First-principles data

| compound | space group | case | theory | result |
|---|---|---|---|---|
| PtIn₂GeO₆ | R3, no. 146 | +3.6% [0001] uniaxial strain | r²SCAN+D3(BJ) | atomic volume 11.9 Å3/atom |
| anatase TiO₂ | I4₁/amd, no. 141 | [001], [110] shear strain component = +1.5% | vdW-DF-cx | strain energy per atom 0.152 meV atom⁻¹; tangential stress 0.631 GPa |
| ordered Mg₀.₅Hg₀.₂₅Zn₀.₂₅S | I4̄2m, no. 121 | [100], [001] shear strain component = +1.5% | HSE06 | theoretical band-gap energy 2.80 eV |
| Ta₅Ir₄Pd | P4/mmm, no. 123 | - | r²SCAN | formation energy from the elements -0.58 eV atom⁻¹ |